Simulation summary

* tetragonal BaTiO3 in P4mm, Br on O's site, on the 1b site with 2 Ti neighbours at a mean 2.05 Å: DD-RSH-CAM (remark: the perfect host is probably unstable at 0 K) shortest Br–Ti bond length, q = +1 2.45 Å, off-centre displacement of the Br atom at charge +1 0.11 Å, shortest Br–Ti bond length, q = 0 2.44 Å, off-centre displacement of the Br atom at charge 0 0.12 Å